DFT results

CsNbBr6 (R-3m) by DFT-PBEsol -> formation enthalpy -1.28 eV per atom
InAl5P3Sb3 (P3m1) by MS1 -> formation enthalpy -0.34 eV per atom
SnZr2S6 (#12) by SevenNet-l3i5+D3(BJ) (machine-learned potential) -> formation enthalpy -1.25 eV per atom
PbBaS2 (#6) by PET-MAD-S 1.6 (machine-learned potential) -> formation enthalpy -1.59 eV per atom
Zn2CdSe2Te (#36) by DFT-r2SCAN -> formation enthalpy -0.72 eV per atom
InLa2CaS (#123) by WC -> formation enthalpy -1.01 eV per atom
SnLiIn (#216) by WC -> formation enthalpy -0.15 eV per atom
Al2NiIr2FeTi2 (#115) by MACE-MPA-0 (machine-learned potential) -> formation enthalpy -0.78 eV per atom
AuAgRuV (#47) by WC (remark: doubtful: it includes the strain energy of another functional's geometry) -> formation enthalpy 0.20 eV per atom
Co3Ni (#47) by BLYP (remark: doubtful: it includes the strain energy of another functional's geometry) -> formation enthalpy 0.04 eV per atom
ZnBaSi2N4 (#82) by PET-MAD-S 1.6 (machine-learned potential) -> formation enthalpy -0.87 eV per atom
LaYW2N6 (Amm2) by PET-OMAD-S+D3(BJ) (machine-learned potential) -> formation enthalpy -0.98 eV per atom
WLuMgCaO6 (#8) by DFT-PBEsol -> formation enthalpy -2.74 eV per atom
SnTaTi2 (#40) by WC (remark: doubtful: it includes the strain energy of another functional's geometry) -> formation enthalpy -0.23 eV per atom
HgZnLaMg2 (#63) by DFT-r2SCAN -> formation enthalpy -0.34 eV per atom
ordered ZrIn0.5Al0.5 (#123) by DFT-r2SCAN -> formation enthalpy -0.48 eV per atom